According to CCSD(T)//ωB97X-D3(BJ), gaseous MnCp(OH) (name: (cyclopentadienyl)(hydroxo)manganese) (remark: not checked against measurements) has a vertical ionization energy of 8.10 eV and an adiabatic ionization energy of 7.84 eV.

At the ωB97M-V//ωB97X-D3(BJ) level, gaseous Mg(SiMe3)2 (name: bis(trimethylsilyl)magnesium) (remark: not checked against measurements) shows a vertical ionization energy of 7.18 eV, an adiabatic ionization energy of 6.62 eV, an adiabatic electron affinity of 0.41 eV and an anion vertical detachment energy of 1.04 eV.

At the CCSD(T)//ωB97X-D3(BJ) level, gaseous LaCl3(NCMe) (name: (acetonitrile)trichlorolanthanum) (remark: not checked against measurements) shows a vertical ionization energy of 10.57 eV, an adiabatic ionization energy of 9.48 eV and a vertical electron affinity of 0.37 eV.

According to ωB97M-V//ωB97X-D3(BJ), gaseous Ti(OMe)4(OMe2) (name: (dimethyl ether)tetramethoxotitanium) (remark: not checked against measurements) has a vertical ionization energy of 9.30 eV, an adiabatic ionization energy of 8.14 eV, an adiabatic electron affinity of 0.51 eV and an anion vertical detachment energy of 1.25 eV.

At the r2SCAN-D4//ωB97X-D3(BJ) level, gaseous VH(OEt)3 (name: triethoxohydridovanadium) (remark: not checked against measurements) shows a vertical ionization energy of 6.98 eV, an adiabatic ionization energy (the cation is rearranged) of 6.44 eV, a vertical electron affinity of 0.26 eV, an adiabatic electron affinity of 1.20 eV and an anion vertical detachment energy of 1.92 eV.

At the r2SCAN-D4//ωB97X-D3(BJ) level, gaseous TiPh(OMe)3 (name: trimethoxo(phenyl)titanium) (remark: not checked against measurements) shows a vertical ionization energy of 8.22 eV, an adiabatic ionization energy of 7.60 eV, an adiabatic electron affinity of 0.48 eV and an anion vertical detachment energy of 1.05 eV.

At the CCSD(T)//ωB97X-D3(BJ) level, gaseous Co(CO)2(NO)(OH2) (name: aquadicarbonyl(nitrosyl)cobalt) (remark: not checked against measurements) shows a vertical ionization energy of 7.58 eV, an adiabatic ionization energy of 7.06 eV, a vertical electron affinity of 0.39 eV, an adiabatic electron affinity (the anion is in loosely held pieces) of 1.59 eV and an anion vertical detachment energy (the anion is in loosely held pieces) of 2.73 eV.

At the r2SCAN-D4//ωB97X-D3(BJ) level, gaseous Mo(CO)5(NMe3) (name: pentacarbonyl(trimethylamine)molybdenum) (remark: not checked against measurements) shows a vertical ionization energy of 7.79 eV, an adiabatic ionization energy of 7.61 eV, a vertical electron affinity of 0.49 eV, an adiabatic electron affinity (the anion is in loosely held pieces) of 1.00 eV and an anion vertical detachment energy (the anion is in loosely held pieces) of 2.13 eV.

According to CCSD(T)//ωB97X-D3(BJ), gaseous Si(NMe2)2(OMe) (name: bis(dimethylamido)(methoxo)silicon) (remark: not checked against measurements) has a vertical ionization energy of 6.70 eV, an adiabatic ionization energy of 5.25 eV, a vertical electron affinity of 0.32 eV, an adiabatic electron affinity of 1.11 eV and an anion vertical detachment energy of 2.00 eV.

At the PBE0-D3(BJ)//ωB97X-D3(BJ) level, gaseous MnCp(CO)(NH3) (name: ammine(carbonyl)(cyclopentadienyl)manganese) (remark: not checked against measurements; a ground state's spin is unsure) shows a vertical ionization energy of 5.90 eV, an adiabatic ionization energy of 5.37 eV and an adiabatic electron affinity (the anion is in loosely held pieces) of 0.46 eV.

At the PBE0-D3(BJ)//ωB97X-D3(BJ) level, gaseous Te(OH)(OtBu) (name: (tert-butoxo)(hydroxo)tellurium) (remark: not checked against measurements) shows a vertical ionization energy of 7.99 eV, an adiabatic ionization energy of 7.70 eV, an adiabatic electron affinity of 1.11 eV and an anion vertical detachment energy of 2.62 eV.

At the ωB97M-V//ωB97X-D3(BJ) level, gaseous LaCl2(OSiMe3) (name: dichloro(trimethylsiloxo)lanthanum) (remark: not checked against measurements) shows a vertical ionization energy of 10.06 eV, an adiabatic ionization energy of 8.97 eV, a vertical electron affinity of 0.93 eV, an adiabatic electron affinity of 1.06 eV and an anion vertical detachment energy of 1.23 eV.

According to CCSD(T)//ωB97X-D3(BJ), gaseous SnCl2(NEtMe) (name: dichloro(ethylmethylamido)tin) (remark: not checked against measurements) has a vertical ionization energy of 8.91 eV, a vertical electron affinity of 2.56 eV, an adiabatic electron affinity of 3.16 eV and an anion vertical detachment energy of 3.78 eV.

According to CCSD(T)//ωB97X-D3(BJ), gaseous ZrF4(OH2) (name: aquatetrafluorozirconium) (remark: not checked against measurements) has a vertical ionization energy of 14.20 eV, a vertical electron affinity of 0.14 eV, an adiabatic electron affinity (the anion is in loosely held pieces) of 0.31 eV and an anion vertical detachment energy (the anion is in loosely held pieces) of 2.35 eV.